Relaxed structures from a DFT study of interstitial O near the interface of Al2O3 on 4H-SiC(0001)

They can include metastable forms and reference structures, such as a clean host or a free molecule. Learned potentials proposed many of the starting structures, and made any amorphous part.

A periodic cell (Al50C75H4O82Si75, charge -2), relaxed in r2SCAN:
286
Lattice="11.0974 0 0 -0.4268 11.0892 0 0.2194 0.2714 24.2736" pbc="T T T"
C 8.172 0.748 0.115
C 10.326 3.028 0.203
C 7.321 3.7 0.222
C 4.282 4.4 0.179
C 6.489 6.608 0.239
C 0.427 8.174 0.191
C 8.662 8.867 0.25
C 5.573 9.582 0.165
C 0.043 0.039 0.293
C 5.172 1.477 0.319
C 3.411 7.483 0.293
C 2.581 10.444 0.286
C 2.216 2.292 0.363
C 1.284 5.192 0.353
C 9.454 5.938 0.421
Si 6.478 0.217 0.789
Si 8.606 2.469 0.783
Si 5.609 3.23 0.837
Si 4.733 6.154 0.755
Si 6.88 8.36 0.782
Si 0.458 1.792 0.864
Si 7.73 5.405 0.905
Si 1.686 6.978 0.854
Si 3.914 9.174 0.897
Si 0.868 9.855 0.877
Si 8.987 10.634 0.851
Si 3.486 1.034 0.98
Si 2.633 4.015 0.984
Si 10.698 4.694 1.025
Si 9.906 7.662 0.969
C 6.46 0.258 2.722
C 8.595 2.48 2.723
C 5.597 3.233 2.749
C 4.726 6.192 2.704
C 6.894 8.402 2.713
C 3.466 1.024 2.827
C 0.484 1.762 2.768
C 2.608 3.989 2.837
C 7.727 5.432 2.792
C 1.735 6.929 2.77
C 9.871 7.669 2.833
C 3.882 9.172 2.779
C 0.904 9.888 2.775
C 9.01 10.626 2.756
C 10.709 4.701 2.866
Si 1.748 0.521 3.412
Si 9.862 1.262 3.388
Si 6.885 1.99 3.36
Si 3.904 2.755 3.429
Si 0.901 3.474 3.447
Si 8.99 4.195 3.426
Si 6.008 4.962 3.384
Si 3.035 5.725 3.405
Si 8.15 7.17 3.4
Si 5.174 7.914 3.356
Si 2.177 8.655 3.405
Si 10.289 9.403 3.412
Si 7.304 10.125 3.375
Si 4.335 10.876 3.411
Si 0.047 6.439 3.451
C 1.749 0.526 5.304
C 9.86 1.269 5.291
C 6.872 1.998 5.274
C 3.892 2.748 5.314
C 0.902 3.479 5.326
C 8.997 4.212 5.315
C 6.009 4.967 5.285
C 3.034 5.712 5.302
C 0.045 6.439 5.33
C 8.146 7.18 5.296
C 5.166 7.919 5.271
C 2.178 8.657 5.301
C 10.288 9.408 5.303
C 7.298 10.131 5.279
C 4.316 10.878 5.301
Si 6.449 0.274 5.918
Si 3.459 1.02 5.928
Si 0.469 1.755 5.934
Si 8.57 2.49 5.928
Si 5.603 3.241 5.92
Si 2.61 3.984 5.934
Si 10.71 4.711 5.943
Si 7.718 5.456 5.922
Si 4.74 6.202 5.924
Si 1.754 6.934 5.94
Si 9.855 7.68 5.925
Si 6.867 8.412 5.92
Si 3.887 9.15 5.924
Si 0.899 9.889 5.931
Si 9 10.634 5.919
C 6.434 0.273 7.803
C 3.454 1.025 7.811
C 0.469 1.758 7.815
C 8.561 2.495 7.817
C 5.602 3.248 7.806
C 2.607 3.985 7.817
C 10.709 4.714 7.823
C 7.725 5.465 7.802
C 4.74 6.205 7.814
C 1.753 6.929 7.82
C 9.854 7.686 7.799
C 6.861 8.415 7.809
C 3.879 9.156 7.819
C 0.899 9.885 7.814
C 8.994 10.641 7.803
Si 5.168 1.52 8.436
Si 2.181 2.261 8.449
Si 10.271 2.982 8.445
Si 4.317 4.477 8.444
Si 9.429 5.966 8.443
Si 0.466 8.154 8.447
Si 8.568 8.915 8.443
Si 10.71 11.115 8.435
Si 8.125 0.767 8.454
Si 7.302 3.757 8.46
Si 1.322 5.208 8.461
Si 6.451 6.688 8.461
Si 3.455 7.432 8.462
Si 5.584 9.641 8.471
Si 2.6 10.395 8.463
C 8.092 0.762 10.35
C 5.164 1.537 10.303
C 10.252 2.973 10.325
C 4.314 4.476 10.332
C 9.444 5.986 10.307
C 6.459 6.685 10.348
C 0.473 8.141 10.328
C 8.563 8.927 10.318
C 10.709 11.108 10.31
C 2.18 2.277 10.35
C 7.308 3.782 10.369
C 1.317 5.199 10.36
C 3.445 7.43 10.357
C 5.568 9.631 10.373
C 2.593 10.413 10.369
Si 0.461 1.75 10.907
Si 8.529 2.486 10.917
Si 5.606 3.256 10.938
Si 10.682 4.719 10.943
Si 0.878 9.862 10.941
Si 8.982 10.649 10.924
Si 6.368 0.267 11.02
Si 3.471 1.069 10.968
Si 2.609 4.001 10.958
Si 7.782 5.521 11.041
Si 4.752 6.205 10.953
Si 1.743 6.911 10.991
Si 9.85 7.707 10.958
Si 6.866 8.407 11.006
Si 3.859 9.15 10.988
H 0.49 1.71 12.38
H 4.727 6.179 12.442
O 10.583 4.689 12.524
O 6.091 0.273 12.635
O 3.599 1.21 12.622
O 8.392 2.43 12.567
O 5.592 3.219 12.594
O 2.749 4.05 12.627
O 1.845 6.877 12.645
O 9.747 7.88 12.6
O 6.919 8.267 12.601
O 3.728 9.23 12.636
O 0.803 9.639 12.56
O 9.071 10.752 12.551
O 8.027 5.677 12.672
Al 3.934 2.928 13.593
Al 8.152 7.459 13.572
Al 4.132 10.837 13.557
Al 9.332 4.217 13.676
Al 2.04 8.604 13.734
Al 10.236 9.463 13.686
Al 9.559 1.086 13.761
Al 6.881 2.41 13.799
Al 2.563 5.523 13.936
O 10.286 2.697 14.134
O 2.565 10.332 14.433
O 10.542 11.196 14.366
O 7.947 1.025 14.598
O 5.13 2.016 14.605
O 7.737 3.822 14.604
O 8.756 8.919 14.599
O 3.937 4.468 14.713
O 2.923 7.167 14.734
O 2.053 1.917 14.797
O 0.462 8.711 14.766
Al 1.571 0.197 14.901
O 1.246 4.685 14.942
Al 0.672 2.954 15.034
O 9.761 5.339 15.058
O 7.602 6.867 15.23
O 5.039 10.607 15.284
Al 7.895 5.188 15.763
Al 6.695 11.227 15.853
Al 0.149 5.624 15.992
Al 4.796 1.43 16.221
Al 8.176 8.409 16.212
Al 4.469 4.475 16.404
Al 2.924 7.276 16.496
O 10.976 2.435 16.61
Al 0.392 8.684 16.567
O 0.565 10.759 16.598
O 1.049 6.991 16.669
Al 4.174 9.759 16.684
O 6.483 1.568 16.779
O 6.278 4.508 16.755
O 2.463 9.04 16.797
O 7.433 9.983 16.858
O 3.581 0.419 17.001
O 4.604 7.949 17.044
O 4.166 2.875 17.127
O 9.74 8.47 17.12
O 3.269 5.583 17.233
O 8.889 5.045 17.321
Al 0.204 1.003 17.588
O 0.342 4.758 17.607
Al 6.884 3.034 17.675
O 7.336 7.39 17.74
Al 10.051 3.582 17.759
Al 1.864 10.489 17.874
O 5.195 10.521 17.916
O 8.544 2.617 18.103
Al 3.319 1.978 18.419
Al 1.92 5.142 18.37
Al 8.677 6.448 18.38
Al 5.706 7.613 18.397
O 1.732 1.113 18.528
O 9.688 11.201 18.535
O 0.599 9.115 18.581
Al 6.87 10.172 18.66
Al 9.883 9.142 18.909
O 2.415 3.511 19.091
O 10.648 2.582 19.202
O 2.789 9.899 19.256
Al 9.111 1.386 19.379
O 6.216 3.415 19.357
O 9.831 7.263 19.417
O 5.717 8.973 19.524
O 8.212 9.374 19.544
O 7.32 0.762 19.587
O 4.512 1.176 19.571
O 5.353 6.267 19.593
O 1.695 6.396 19.645
Al 4.436 10.363 19.57
O 8.185 5.463 19.784
Al 1.79 8.419 19.807
Al 1.092 2.736 20.011
Al 6.535 5.02 20.009
Al 5.941 1.968 20.405
O 3.286 8.028 20.698
Al 9.466 6.288 20.919
O 10.192 9.662 20.963
O 1.538 1.336 21.092
O 0.743 4.102 21.141
Al 4.419 6.838 21.063
O 9.632 1.113 21.183
Al 8.485 9.164 21.327
Al 1.532 5.769 21.38
O 4.473 10.303 21.43
O 1.349 9.195 21.478
Al 10.76 11.315 21.474
O 4.5 2.554 21.65
O 3.425 5.421 21.621
O -0.037 6.847 21.712
O 8.254 7.372 21.67
O 7.243 2.303 21.796
O 6.51 5.082 21.83
O 9.301 4.661 22.024
O 5.661 7.777 21.97
Al 3.012 9.325 22.032
O 7.257 10.312 21.969
Al 3.072 1.412 22.069
Al 8.271 0.891 22.353
Al 5.727 9.548 22.442
Al 7.714 3.899 22.529
Al -0.018 8.553 22.478
Al 3.963 4.025 22.616
Al 6.898 6.735 22.582
Al 10.899 4.114 22.681
O 9.335 9.082 23.111
O 2.755 10.954 23.054
O -0.108 11.338 23.147
O 2.634 2.768 23.169
O 1.226 5.212 23.198
O 3.446 8.052 23.164
H 5.365 1.749 23.498
H 9.727 6.248 23.607

A periodic cell (Al50C75H4O82Si75, charge -2), relaxed in r2SCAN:
286
Lattice="11.0974 0 0 -0.4268 11.0892 0 0.2194 0.2714 24.2736" pbc="T T T"
C 8.152 0.796 0.099
C 4.264 4.407 0.119
C 0.418 8.2 0.193
C 5.573 9.623 0.195
C 0.065 0.101 0.29
C 5.167 1.501 0.332
C 10.306 3.063 0.268
C 7.312 3.736 0.256
C 6.478 6.67 0.263
C 3.421 7.506 0.286
C 8.662 8.926 0.274
C 2.566 10.439 0.312
C 2.15 2.328 0.369
C 1.253 5.231 0.379
C 9.437 5.974 0.443
Si 4.725 6.162 0.733
Si 6.47 0.26 0.799
Si 8.585 2.509 0.804
Si 5.586 3.261 0.816
Si 6.875 8.404 0.805
Si 8.985 10.694 0.822
Si 3.474 1.065 0.948
Si 0.43 1.837 0.941
Si 2.628 4.043 0.947
Si 7.711 5.444 0.914
Si 1.686 7.007 0.854
Si 3.91 9.193 0.91
Si 0.855 9.878 0.89
Si 9.897 7.696 0.974
Si 10.68 4.733 1.064
C 6.456 0.292 2.732
C 8.582 2.51 2.748
C 5.583 3.264 2.748
C 4.72 6.215 2.701
C 6.895 8.439 2.73
C 9.013 10.673 2.747
C 3.446 1.058 2.812
C 0.466 1.796 2.82
C 2.599 4.023 2.824
C 7.717 5.466 2.807
C 1.735 6.965 2.775
C 9.865 7.702 2.841
C 3.877 9.199 2.789
C 0.89 9.916 2.787
C 10.697 4.735 2.9
Si 1.74 0.551 3.419
Si 9.847 1.297 3.41
Si 6.871 2.025 3.364
Si 3.892 2.789 3.417
Si 8.978 4.226 3.44
Si 5.999 4.988 3.383
Si 3.032 5.75 3.4
Si 8.146 7.198 3.408
Si 5.171 7.938 3.353
Si 2.172 8.684 3.408
Si 10.279 9.436 3.414
Si 7.305 10.162 3.374
Si 4.326 10.91 3.401
Si 0.899 3.511 3.459
Si 0.045 6.474 3.456
C 1.749 0.546 5.311
C 9.855 1.292 5.312
C 6.867 2.025 5.281
C 3.887 2.771 5.312
C 0.903 3.504 5.341
C 8.994 4.236 5.33
C 6.007 4.989 5.291
C 3.033 5.734 5.306
C 0.046 6.466 5.339
C 8.148 7.202 5.307
C 5.167 7.939 5.273
C 2.177 8.679 5.307
C 10.284 9.431 5.308
C 7.302 10.157 5.283
C 4.314 10.902 5.297
Si 6.449 0.298 5.91
Si 3.459 1.042 5.921
Si 0.47 1.776 5.937
Si 8.565 2.515 5.934
Si 5.598 3.264 5.918
Si 2.611 4.006 5.937
Si 10.71 4.735 5.946
Si 7.715 5.477 5.928
Si 4.74 6.221 5.923
Si 1.755 6.955 5.942
Si 9.856 7.702 5.929
Si 6.869 8.434 5.917
Si 3.89 9.171 5.915
Si 0.898 9.909 5.929
Si 9.001 10.655 5.924
C 6.442 0.29 7.799
C 3.461 1.038 7.807
C 0.476 1.77 7.822
C 8.565 2.513 7.825
C 5.604 3.264 7.81
C 2.613 3.998 7.826
C 10.713 4.73 7.83
C 7.728 5.48 7.814
C 4.743 6.217 7.818
C 1.756 6.943 7.83
C 9.86 7.699 7.809
C 6.867 8.431 7.81
C 3.888 9.168 7.814
C 0.904 9.897 7.814
C 9.003 10.651 7.809
Si 8.138 0.781 8.442
Si 5.174 1.535 8.425
Si 2.189 2.27 8.446
Si 10.28 2.995 8.441
Si 4.324 4.489 8.449
Si 9.434 5.978 8.449
Si 8.573 8.925 8.444
Si 2.608 10.404 8.445
Si 10.72 11.125 8.437
Si 7.303 3.77 8.467
Si 1.326 5.217 8.466
Si 6.453 6.704 8.46
Si 3.463 7.444 8.456
Si 0.471 8.169 8.452
Si 5.594 9.657 8.46
C 8.122 0.77 10.334
C 5.175 1.541 10.293
C 10.271 2.978 10.321
C 4.324 4.479 10.347
C 9.451 5.99 10.319
C 6.46 6.698 10.346
C 0.482 8.152 10.344
C 8.573 8.927 10.321
C 2.61 10.408 10.344
C 10.729 11.106 10.32
C 2.198 2.269 10.353
C 7.313 3.785 10.388
C 1.324 5.196 10.373
C 3.456 7.437 10.354
C 5.588 9.649 10.369
Si 3.487 1.045 10.944
Si 0.476 1.752 10.903
Si 8.555 2.491 10.903
Si 9 10.643 10.917
Si 6.408 0.291 10.977
Si 5.609 3.251 10.953
Si 2.621 3.99 10.958
Si 10.682 4.717 10.954
Si 7.779 5.534 11.042
Si 4.76 6.212 10.954
Si 1.753 6.912 10.973
Si 9.858 7.71 10.962
Si 6.875 8.415 11.007
Si 3.88 9.159 10.963
Si 0.911 9.87 10.95
H 0.508 1.708 12.376
H 4.727 6.187 12.446
O 10.556 4.653 12.536
O 9.087 10.716 12.549
O 6.204 0.367 12.609
O 3.62 1.109 12.608
O 8.447 2.408 12.557
O 5.575 3.148 12.619
O 2.759 3.992 12.634
O 1.849 6.866 12.633
O 9.765 7.875 12.611
O 6.921 8.284 12.605
O 3.774 9.252 12.61
O 0.91 9.672 12.591
O 7.985 5.712 12.665
Al 4.282 10.836 13.511
Al 3.92 2.806 13.606
Al 8.119 7.409 13.57
Al 6.902 2.298 13.729
Al 9.36 4.075 13.694
Al 2.047 8.481 13.681
Al 10.208 9.4 13.705
Al 9.59 1.019 13.763
Al 2.591 5.413 13.939
O 10.349 2.598 14.139
O 10.541 11.11 14.388
O 7.979 0.982 14.589
O 5.082 1.806 14.608
O 7.736 3.731 14.556
O 8.733 8.867 14.612
O 2.749 10.155 14.587
O 2.109 1.749 14.747
O 3.937 4.346 14.733
O 2.934 7.077 14.719
O 0.507 8.711 14.755
Al 1.165 11.102 14.837
O 1.273 4.578 14.929
Al 0.748 2.831 15.029
O 9.763 5.18 15.087
O 5.225 10.333 15.084
O 7.636 6.778 15.237
Al 7.879 5.074 15.756
Al 6.705 11.124 15.768
Al 0.15 5.509 15.971
Al 3.897 9.578 16.066
Al 8.181 8.336 16.231
Al 4.756 1.395 16.285
Al 4.468 4.385 16.422
Al 2.89 7.151 16.489
O 11.102 2.386 16.613
O 1.024 6.886 16.612
Al 0.434 8.62 16.591
O 0.683 10.69 16.566
O 6.259 4.314 16.679
O 6.417 1.34 16.833
O 4.568 7.97 16.843
O 2.361 8.875 16.824
O 7.407 9.949 16.858
O 3.54 11.092 16.99
O 4.031 2.782 17.122
O 9.767 8.489 17.104
O 8.825 4.995 17.345
O 3.267 5.519 17.255
Al 0.321 0.928 17.542
O 0.333 4.724 17.604
Al 6.951 2.859 17.681
Al 10.061 3.545 17.694
O 7.295 7.427 17.715
O 8.648 2.47 17.828
Al 2.001 10.452 17.839
O 1.916 1.096 18.34
Al 5.63 7.761 18.274
Al 1.861 5.202 18.406
Al 8.527 6.356 18.428
Al 3.274 2.173 18.604
O 0.633 9.043 18.599
Al 7.182 10.217 18.646
O 9.815 11.193 18.55
Al 9.943 8.973 18.924
O 5.562 9.491 18.896
O 10.591 2.66 19.218
O 2.321 3.582 19.18
Al 9.176 1.398 19.289
O 6.402 3.351 19.265
O 2.772 10.029 19.332
O 7.562 0.679 19.385
O 9.804 7.139 19.363
O 4.602 1.312 19.488
O 5.357 6.476 19.553
O 8.265 9.23 19.587
O 1.685 6.473 19.653
Al 4.376 10.583 19.7
Al 1.85 8.43 19.814
O 8.021 5.496 19.851
Al 0.96 2.878 20.109
Al 6.32 4.985 20.108
O 3.426 8.152 20.594
Al 5.499 2.464 20.657
O 4.908 4.144 20.898
Al 9.381 6.262 20.933
O 1.37 1.366 20.984
O 10.227 9.716 21.008
Al 4.406 6.875 21.096
O 9.551 1.189 21.202
O 0.689 4.214 21.192
Al 1.436 5.89 21.446
Al 8.519 9.231 21.394
Al 11.06 0.307 21.492
O 1.392 9.063 21.494
O 4.508 10.339 21.454
O 10.979 6.897 21.691
O 7.072 2.403 21.832
O 3.211 5.684 21.789
O 8.348 7.475 21.751
O 4.12 2.172 21.896
O 5.737 7.892 21.88
O 7.238 10.37 21.942
O 9.313 4.657 22.045
O 6.691 5.296 21.953
Al 3.043 9.343 22.018
Al 8.134 0.995 22.305
Al 2.59 1.369 22.338
Al 3.911 4.064 22.401
Al -0.022 8.555 22.474
Al 5.73 9.603 22.489
Al 7.694 3.99 22.562
Al 6.948 6.877 22.612
Al 10.886 4.139 22.755
O 0.545 0.53 23.131
O 9.372 9.263 23.141
O 2.683 10.87 23.087
O 2.252 2.919 23.182
O 3.565 8.125 23.155
O 1.067 5.353 23.257
H 5.314 1.755 23.514
H 9.722 6.263 23.629

A periodic cell (Al50C75H4O82Si75, charge -2), relaxed in HSE06:
286
Lattice="11.0974 0 0 -0.4268 11.0892 0 0.2194 0.2714 24.2736" pbc="T T T"
C 8.172 0.804 0.147
C 7.324 3.757 0.239
C 4.293 4.484 0.18
C 6.462 6.695 0.179
C 0.421 8.223 0.214
C 5.578 9.661 0.235
C 0.019 0.166 0.29
C 10.339 3.13 0.256
C 3.443 7.595 0.34
C 8.665 8.943 0.27
C 2.604 10.553 0.317
C 5.18 1.557 0.354
C 2.232 2.391 0.371
C 1.297 5.288 0.379
C 9.454 6.013 0.435
Si 6.484 0.291 0.821
Si 8.62 2.537 0.801
Si 4.738 6.238 0.763
Si 6.88 8.438 0.789
Si 0.861 9.951 0.82
Si 0.471 1.89 0.895
Si 5.613 3.308 0.857
Si 7.719 5.484 0.874
Si 1.699 7.065 0.863
Si 8.993 10.713 0.89
Si 3.493 1.131 1.017
Si 2.645 4.106 0.994
Si 9.908 7.731 0.992
Si 3.917 9.279 0.957
Si 10.709 4.784 1.062
C 8.606 2.554 2.74
C 4.734 6.271 2.714
C 6.903 8.47 2.725
C 6.468 0.339 2.752
C 0.499 1.852 2.796
C 5.604 3.314 2.769
C 7.728 5.513 2.78
C 1.757 7.018 2.78
C 3.891 9.266 2.83
C 0.905 9.977 2.751
C 9.014 10.7 2.786
C 3.475 1.115 2.861
C 2.62 4.074 2.853
C 10.722 4.788 2.898
C 9.879 7.745 2.853
Si 1.756 0.601 3.418
Si 9.875 1.339 3.4
Si 6.895 2.069 3.371
Si 3.913 2.841 3.447
Si 8.996 4.276 3.425
Si 6.018 5.042 3.387
Si 3.048 5.807 3.416
Si 8.157 7.241 3.405
Si 5.182 7.995 3.367
Si 2.182 8.746 3.408
Si 10.301 9.481 3.414
Si 7.31 10.196 3.387
Si 4.346 10.965 3.437
Si 0.915 3.557 3.465
Si 0.065 6.524 3.461
C 1.761 0.593 5.312
C 9.874 1.34 5.304
C 6.886 2.074 5.283
C 3.903 2.825 5.332
C 0.916 3.551 5.345
C 9.009 4.287 5.318
C 6.023 5.04 5.292
C 3.045 5.787 5.315
C 0.063 6.514 5.341
C 8.16 7.247 5.303
C 5.178 7.989 5.281
C 2.185 8.732 5.31
C 10.304 9.476 5.308
C 7.311 10.2 5.29
C 4.33 10.955 5.322
Si 6.465 0.348 5.916
Si 3.47 1.092 5.931
Si 0.484 1.821 5.939
Si 8.584 2.564 5.925
Si 5.617 3.315 5.922
Si 2.623 4.058 5.945
Si 10.723 4.784 5.943
Si 7.731 5.526 5.924
Si 4.752 6.272 5.927
Si 1.767 7.009 5.95
Si 9.869 7.748 5.926
Si 6.881 8.479 5.917
Si 3.9 9.222 5.922
Si 0.91 9.959 5.934
Si 9.017 10.701 5.918
C 6.458 0.344 7.798
C 3.469 1.086 7.814
C 0.489 1.815 7.824
C 8.581 2.562 7.814
C 5.617 3.313 7.811
C 2.621 4.048 7.833
C 10.724 4.778 7.828
C 7.74 5.527 7.808
C 4.751 6.266 7.816
C 1.765 6.994 7.838
C 9.869 7.745 7.804
C 6.879 8.478 7.803
C 3.898 9.22 7.819
C 0.914 9.947 7.817
C 9.018 10.698 7.805
Si 8.155 0.83 8.432
Si 5.184 1.582 8.419
Si 2.199 2.319 8.449
Si 10.293 3.043 8.433
Si 4.334 4.539 8.447
Si 9.445 6.025 8.447
Si 6.462 6.752 8.448
Si 8.584 8.969 8.436
Si 10.733 11.17 8.444
Si 7.319 3.816 8.457
Si 1.333 5.267 8.472
Si 3.474 7.498 8.461
Si 0.475 8.224 8.452
Si 5.611 9.71 8.45
Si 2.614 10.451 8.455
C 8.14 0.819 10.321
C 5.183 1.588 10.287
C 10.283 3.02 10.307
C 4.335 4.528 10.344
C 9.456 6.031 10.32
C 6.463 6.745 10.322
C 0.474 8.208 10.337
C 8.578 8.968 10.311
C 5.613 9.711 10.346
C 10.738 11.149 10.33
C 2.207 2.319 10.354
C 7.327 3.827 10.372
C 1.327 5.245 10.382
C 3.466 7.498 10.356
C 2.61 10.457 10.355
Si 3.493 1.091 10.941
Si 0.483 1.797 10.901
Si 8.572 2.535 10.89
Si 5.626 3.298 10.927
Si 4.766 6.267 10.947
Si 9.008 10.68 10.906
Si 6.43 0.349 10.96
Si 2.631 4.04 10.954
Si 10.68 4.753 10.957
Si 7.773 5.58 11.024
Si 1.75 6.981 10.957
Si 9.853 7.751 10.963
Si 6.878 8.458 10.99
Si 3.912 9.23 10.956
Si 0.914 9.907 10.986
H 0.516 1.76 12.374
H 4.75 6.237 12.434
O 8.463 2.434 12.546
O 10.517 4.627 12.533
O 9.061 10.714 12.539
O 6.252 0.477 12.604
O 3.639 1.169 12.612
O 5.614 3.181 12.597
O 2.795 4.008 12.635
O 7.921 5.749 12.64
O 1.778 6.956 12.592
O 9.72 7.89 12.613
O 6.898 8.315 12.584
O 3.912 9.38 12.576
O 0.896 9.69 12.625
Al 4.045 2.837 13.537
Al 4.311 10.895 13.488
Al 8.037 7.382 13.568
Al 6.914 2.238 13.686
Al 9.369 3.963 13.692
Al 1.903 8.381 13.739
Al 10.085 9.348 13.742
Al 9.569 0.948 13.791
Al 2.564 5.243 14.04
O 10.345 2.503 14.152
O 7.725 3.674 14.55
O 10.429 11 14.464
O 7.962 0.951 14.6
O 5.085 1.787 14.601
O 8.615 8.823 14.64
O 2.687 9.971 14.601
O 2.802 6.911 14.718
O 3.942 4.235 14.756
O 0.406 8.669 14.791
O 1.991 1.499 14.898
Al 1.062 10.877 14.887
O 1.249 4.387 14.975
Al 0.701 2.64 15.119
O 9.75 5.085 15.073
O 5.14 10.431 15.125
O 7.612 6.704 15.233
Al 7.924 5.02 15.728
Al 6.694 11.098 15.784
Al 0.121 5.362 15.983
Al 3.831 9.48 16.027
Al 4.729 1.221 16.251
Al 8.083 8.265 16.276
Al 4.446 4.222 16.451
Al 2.882 7.038 16.494
O 0.964 6.761 16.596
O 4.578 7.893 16.588
O 0.586 10.511 16.632
O 10.957 2.23 16.675
O 6.223 4.204 16.731
Al 0.334 8.476 16.651
O 6.391 1.279 16.879
O 2.32 8.738 16.861
O 7.368 9.939 16.887
O 3.477 10.957 17.045
O 4.02 2.607 17.146
O 3.233 5.356 17.207
O 9.666 8.354 17.151
O 8.806 4.933 17.339
Al 0.252 0.777 17.576
O 0.313 4.548 17.584
Al 6.881 2.815 17.703
O 7.177 7.353 17.719
Al 10.019 3.432 17.795
Al 1.919 10.275 17.883
O 8.553 2.443 18.072
Al 5.382 7.642 18.229
O 1.854 0.912 18.385
Al 1.859 4.965 18.358
Al 8.493 6.34 18.4
O 9.685 11.093 18.544
Al 3.246 1.964 18.614
O 0.588 8.839 18.589
Al 7.07 10.206 18.665
O 5.49 9.448 18.809
Al 9.885 8.913 19.031
O 3.712 7.552 19.059
O 2.331 3.4 19.183
O 10.609 2.551 19.318
Al 9.19 1.292 19.439
O 6.208 3.296 19.351
O 9.716 7.112 19.402
O 2.625 9.821 19.438
O 4.574 1.073 19.529
O 5.532 6.208 19.517
Al 2.028 8.034 19.457
O 7.351 0.712 19.559
O 1.571 6.201 19.556
O 8.137 9.223 19.594
Al 4.244 10.354 19.646
O 8.177 5.309 19.826
Al 6.521 4.912 20.026
Al 0.98 2.813 20.224
Al 5.992 1.907 20.453
Al 4.208 6.863 20.671
Al 9.391 6.232 20.949
O 10.139 9.448 20.928
O 1.583 1.367 21.105
O 9.645 0.859 21.167
O 0.72 4.204 21.236
O 2.488 7.757 21.238
Al 1.558 5.974 21.406
Al 8.402 9.116 21.392
O 4.316 10.072 21.381
O 3.452 5.399 21.49
O 4.506 2.539 21.62
Al -0.191 11.107 21.59
O 10.974 6.87 21.725
O 8.165 7.325 21.706
O 5.485 7.71 21.736
O 7.293 2.236 21.798
O 6.454 4.971 21.848
O 1.073 9.824 22.014
O 7.103 10.221 22.006
Al 3.057 1.507 22.147
O 9.281 4.666 22.079
Al 2.754 9.392 22.116
Al 8.306 0.78 22.387
Al 6.711 6.703 22.48
Al -0.105 8.53 22.497
Al 7.719 3.865 22.553
Al 4.028 4.109 22.571
Al 5.497 9.407 22.557
Al 10.905 4.257 22.757
O 9.307 9.16 23.136
O 2.923 11.127 23.134
O 11.116 0.665 23.189
O 2.668 2.883 23.198
O 1.25 5.354 23.239
O 3.736 8.515 23.309
H 5.366 1.818 23.536
H 9.735 6.326 23.622
